Simulation summary

| formula | system | functional | remark | change in the ferromagnetic slab's spin moment on coating [μB per molecule] |
|---|---|---|---|---|
| clean Ni(111) | ordered monolayer of the amine C10H6F17N (R-NH2 → RNH2*, R = 1H,1H,2H,2H-perfluorodecyl), Γ = 3.21 molecules nm⁻², 1/cell | r²SCAN+rVV10 on rev-vdW-DF2 geometries | not checked against measurements; uncertain by about 0.2 μB | -0.3 |
| clean Co(0001) | ordered monolayer of the phosphonic acid C7H9O3P (R-PO(OH)2 → RPO3H* + ½ H2, R = benzyl), Γ = 3.17 molecules nm⁻², 1/cell | optB88-vdW on rev-vdW-DF2 geometries | not checked against measurements; uncertain by about 0.2 μB | 0.0 |